Computed values

With RPBE//rev-vdW-DF2, we obtain for the reaction Cu(hfac)(cod)* → Cu(cod)* + hfac* on Al-terminated θ-CuAl2(001) precovered with 1.6 CH3CH(CH2)CH3 per nm² (1.83 nm² cell, cod: 1,5-cyclooctadiene, hfac: hexafluoroacetylacetonate) (remark: the layer has a lower arrangement that the search missed; the layer rearranges into a lower form than its reference; no saddle was found on the path; the top lies below the separated reactants or products) a top of the proposed energy profile, with the gas-phase reactant as the zero of energy of -0.31 eV.